At the GGA-PBEsol level, the ordered In0.2Ga0.8Sb(100) surface (#44) (6.6 Å thick layer) shows an E_vac − E_CBM of 4.63 eV.
According to r2SCAN+D3(BJ)-ATM, the KCuO2(100) surface (#63) (8.9 Å thick layer) has an E_vac − E_CBM of 2.98 eV.
At the DFT-LDA level, the (001) surface of K5AuI4 (I4/mmm) (17.3 Å film) shows an E_vac − E_CBM of 2.39 eV.
At the r2SCAN meta-GGA level, a (100)-cut slab of ordered Cd0.6Zn0.4S (approximately 8 Å thick, {110} in cubic notation, with oxygen replacing the outermost sulfur) shows an E_vac − E_CBM of 4.28 eV.
At the r2SCAN meta-GGA level, the MgMnBi2S4Cl2(010) surface (#12) (7.7 Å thick layer) (remark: not the ground state) shows an E_vac − E_CBM of 3.86 eV.
According to SCAN+rVV10, a freestanding sheet of BiTe2Br4 (#2) (layer count 2) has an E_vac − E_CBM of 5.62 eV.
According to MS1, the KAuCl2(11-20) surface (#194) (12.4 Å thick layer) has an E_vac − E_CBM of 2.09 eV.
According to HSE12s, the (010) surface of MgCd4Se5 (Cm) (8.6 Å film) has an E_vac − E_CBM of 3.95 eV.
According to HSE06 hybrid DFT, the scheelite-type SrCrO4(001) surface (6.1 Å thick layer) has an E_vac − E_CBM of 3.86 eV.
According to HSE06+D3(BJ), a freestanding sheet of ZrSHBr (#160) (layer count 4) (remark: doubtful: the run may have ended in a false, metastable or unconverged electronic or spin state) has an E_vac − E_CBM of 6.76 eV.
According to HSE06 hybrid DFT, the ordered Mg0.5Hg0.25Zn0.25Te(11-20) surface (#156) (9.0 Å thick layer) has an E_vac − E_CBM of 3.52 eV.
According to GGA-PBEsol, the BaTiO3(001) surface (#12) (6.0 Å thick layer) has an E_vac − E_CBM of 2.05 eV. As measured, BaTiO3 (phase not stated) has an electron affinity of 3.82 eV (conduction band minimum relative to vacuum).
At the WC level, the ordered PbS0.25Se0.75(001) surface (#11) (12.1 Å thick layer) shows an E_vac − E_CBM of 3.43 eV.
At the DFT-LDA level, a (001)-cut slab of Y2O3 (roughly 13 Å in thickness, outermost Y sites occupied by Sc) shows an E_vac − E_CBM of 2.53 eV.
According to HSE12s, a sheet of Cu2MoSe4 (I-42m) (2 layers) has an E_vac − E_CBM of 4.35 eV.
At the WC level, the LiYS2(110) surface (#141) (9.5 Å thick layer) shows an E_vac − E_CBM of 2.95 eV.
According to GGA-PBEsol, the LaScNiP2(10-10) surface (#186) (3.5 Å thick layer) has an E_vac − E_CBM of 2.70 eV.
At the GGA-PBEsol level, the ScBiO3(100) surface (#62) (11.7 Å thick layer) shows an E_vac − E_CBM of 3.26 eV.
At the WC level, the Cd2ZnSe3(10-10) surface (#157) (12.6 Å thick layer) shows an E_vac − E_CBM of 4.20 eV.
According to r2SCAN meta-GGA, the (11-20) surface of CaCuSb (P63/mmc) (8.8 Å film) has an E_vac − E_CBM of 3.03 eV.
According to r2SCAN+SOC, the ordered Cs0.2K0.8H(010) surface (#12) (8.1 Å thick layer) has an E_vac − E_CBM of 0.47 eV.
According to PBEsol+D3, the (010) surface of Ag2TeS3 (Cc) (5.7 Å film) has an E_vac − E_CBM of 3.76 eV.
At the HSE06 hybrid DFT level, the AgHg2AlS4(100) surface (#121) (8.6 Å thick layer) shows an E_vac − E_CBM of 4.46 eV.
According to DFT-LDA, the K2CdGeO4(100) surface (#82) (11.8 Å thick layer) has an E_vac − E_CBM of 3.87 eV.
At the rev-vdW-DF2 level, a freestanding sheet of GeBiSbTe4 (#6) (1-layer) (remark: doubtful) shows an E_vac − E_CBM of 5.00 eV.
According to HSE06 hybrid DFT, the zircon-type LuCrO4(110) surface (4.9 Å thick layer) has an E_vac − E_CBM of 4.66 eV.
At the r2SCAN meta-GGA level, the (001) surface of CoI2O6 (P21) (9.3 Å film) shows an E_vac − E_CBM of 3.31 eV.
At the r2SCAN meta-GGA level, the (010) surface of Ga6P5Sb (Cm) (5.9 Å film) shows an E_vac − E_CBM of 4.83 eV.
According to r2SCAN meta-GGA, the SrGaAlS4(101) surface (#125) (9.2 Å thick layer) has an E_vac − E_CBM of 3.25 eV.
According to r2SCAN meta-GGA, the Ca2Ta2O7(110) surface (#12) (16.3 Å thick layer) has an E_vac − E_CBM of 2.24 eV.
At the r2SCAN meta-GGA level, a freestanding sheet of ordered W0.2Mo0.8S2 (#8) (1-layer) shows an E_vac − E_CBM of 4.31 eV.
According to HSE06 hybrid DFT, the CdZn2S3(10-10) surface (#157) (11.7 Å thick layer) has an E_vac − E_CBM of 3.49 eV.